Simulation summary

| Crystal | Symmetry | Method | Formation energy [eV per atom] |
|---|---|---|---|
| YZnSn | P63/mmc | PBEsol | -0.7 |
| FeTlAlH$_6$ | C2/m | r2SCAN+rVV10 | 0.0 |
| Al$_7$Sb$_9$ | F$\bar{4}$3m | r2SCAN+rVV10 | -0.1 |
| Mg$_4$TiN$_4$ | P$\bar{1}$ | r2SCANh | -1.2 |
| SiAsTe | Pnna | HSE06+D3 | -0.1 |
| Zn6Se7 | C2/c | r2SCAN+rVV10 | -0.7 |
| InSn5Te4 | I4/mmm | r²SCAN | -0.2 |
| NiV$_2$O$_6$ (nickel metavanadate) | P2$_1$/c | r²SCAN | -2.2 |
| MgVSiO$_4$ | Imma | r2SCANh | -2.9 |
| RbTlAl2O4 | R3 | r²SCAN | -2.6 |
| ReAl$_2$ | P6$_2$22 | r²SCAN | -0.3 |
| YTa$_3$O$_9$ | P2$_1$/m | r²SCAN | -3.3 |
| CdZnSbAs | P2$_1$/c | r²SCAN | -0.1 |
| GeVO4F | P21/m | r2SCAN+rVV10 | -2.3 |
| Na$_2$CuTiO$_4$ | C2/c | r2SCAN+U | -2.2 |
| DyGaSn | Cmcm | r²SCAN | -0.5 |